formula & space group & functional & result \\
\hline
Al$_2$Ge$_2$O$_7$ & No. 12 & SevenNet-l3i5 (machine-learned potential) & compression modulus 160 GPa \\
CsTaOI$_3$Br & No. 1 & RS-DDH+SOC & theoretical direct band gap 2.119 eV \\